DFT results

DFT-r2SCAN run on NiY2GeO6 (R-3) finished: formation energy per atom = -2.72 eV per atom
r²SCAN+rVV10 run on S2SnZn (Pmc21, no. 26) finished: formation energy per atom = -0.60 eV per atom
SOGGA run on ordered NbRhSb0.25P0.75 (P-43m, no. 215) finished: formation energy per atom = -0.39 eV per atom
rVV10 run on ordered Mg0.5Zn0.5I1.5Br0.5 (P1, no. 1) finished: formation energy per atom = -1.17 eV per atom
DFT-r2SCAN run on AgInSSe (Pm, no. 6) finished: formation energy per atom = -0.49 eV per atom
r²SCAN+SOC run on LaPb3Pt (I4mm, no. 107) finished: formation energy per atom = -0.44 eV per atom
MS-PBEl run on SrZn2Al2 (I4/mmm) (remark: doubtful: it includes the strain energy of another functional's geometry) finished: formation energy per atom = -0.27 eV per atom
optB88-vdW run on Ag3Si2Sr (P6/mmm, no. 191) finished: formation energy per atom = -0.03 eV per atom
BEEF-vdW run on LaZrPd2 (P4/mmm) finished: formation energy per atom = -0.65 eV per atom
PBEsol+D3(BJ) run on AgHgLiS4Si (I-4, no. 82) finished: formation energy per atom = -0.73 eV per atom
PET-MAD-S 1.6+D3(BJ) (machine-learned potential) run on Mg2PN3 (Cmc21) finished: formation energy per atom = -1.22 eV per atom
mBEEF run on CSc6Sn2 (Fm-3m, no. 225) finished: formation energy per atom = -0.65 eV per atom